Simulation summary

We ran r2SCAN on CaGa6 intermetallic in No. 123 and found that its formation energy is -0.3 eV per atom.

We ran r2SCAN+U+rVV10 on copper magnesium chloride (Cu5MgCl12) in No. 12 and found that its formation energy is -1.0 eV per atom.

When MnOF in C2 is calculated with r2SCAN+U, the formation energy is -2.4 eV per atom.

We ran r2SCAN+rVV10 on rubidium lithium niobium sulfide (Rb2LiNbS4) in No. 70 and found that its formation energy is -1.4 eV per atom.

When radium neptunium sulfide (Ra2NpS6) in No. 137 is calculated with r2SCAN+rVV10, the formation energy is -1.7 eV per atom.

When lithium bismuth neptunium sulfide (LiBiNpS4) in No. 74 is calculated with r2SCAN+rVV10, the formation energy is -1.3 eV per atom.

When Ca2Zn intermetallic in No. 12 is calculated with r2SCAN, the formation energy is -0.2 eV per atom.

We ran r2SCAN on scandium magnesium oxide (Sc3MgO) in No. 65 and found that its formation energy is -1.3 eV per atom.

When zinc scandium gallium oxide (Zn3ScGaO6) in No. 160 is calculated with r2SCAN, the formation energy is -2.2 eV per atom.

When nickel aluminum boride (Ni9AlB8) in No. 63 is calculated with r2SCAN, the formation energy is -0.3 eV per atom.

We ran r2SCAN on Ga2GeSe in No. 122 and found that its formation energy is -0.4 eV per atom.

When rubidium silver iron bromide (RbAgFe2Br8) in No. 147 is calculated with r2SCAN+U+rVV10, the formation energy is -0.9 eV per atom.

We ran r2SCAN on RhSbO4 in P21/c and found that its formation energy is -1.3 eV per atom.

When ZrAg2Au in I-4m2 is calculated with r2SCAN, the formation energy is -0.2 eV per atom.

When lanthanum iridium zinc phosphide (La2Ir3ZnP4) in No. 115 is calculated with r2SCAN, the formation energy is -1.0 eV per atom.

We ran r2SCAN+rVV10 on Cs3Cu3Ta2S8 in C2 and found that its formation energy is -1.2 eV per atom.

When yttrium rhodium iridium boride (YRhIr2B) in No. 123 is calculated with r2SCAN, the formation energy is -0.8 eV per atom.

We ran r2SCAN on platinum antimonide (Pt3Sb) in No. 65 and found that its formation energy is -0.1 eV per atom.

We ran r2SCAN+rVV10 on C26H22Cu3N8O10 in No. 2 and found that its formation energy is -0.3 eV per atom.

When vanadium carbide (V7C3) in No. 62 is calculated with r2SCAN, the formation energy is -0.4 eV per atom.

When potassium lithium calcium chloride (KLiCa2Cl6) in No. 146 is calculated with r2SCAN+rVV10, the formation energy is -2.5 eV per atom.

When UIr2Zn20 intermetallic in No. 227 is calculated with r2SCAN, the formation energy is -0.2 eV per atom.

We ran r2SCAN on Ag4Zn5Al2 intermetallic in No. 10 and found that its formation energy is 0.0 eV per atom.

We ran r2SCAN+rVV10 on gallium tin antimonide (GaSn4Sb5) in No. 160 and found that its formation energy is 0.1 eV per atom.

When Cm in No. 225 is calculated with r2SCAN, the formation energy is 0.0 eV per atom.

We ran r2SCAN+rVV10 on C17H13IN2O2Pd in P-1 and found that its formation energy is -0.1 eV per atom.

We ran r2SCAN on EuSn(AsO4)2 in C2/m and found that its formation energy is -1.9 eV per atom.

We ran r2SCAN on BaMgZnS3 in Cmcm and found that its formation energy is -1.7 eV per atom.

We ran r2SCAN on Ba7In2P in C2/c and found that its formation energy is -0.5 eV per atom.

When cesium gold selenide (Cs4Au6Se5) in No. 157 is calculated with r2SCAN+rVV10, the formation energy is -0.7 eV per atom.

We ran r2SCAN on Sr3Au2Zn4 intermetallic in No. 12 and found that its formation energy is -0.5 eV per atom.

When strontium calcium sulfide (SrCa2S3) in No. 71 is calculated with r2SCAN, the formation energy is -2.4 eV per atom.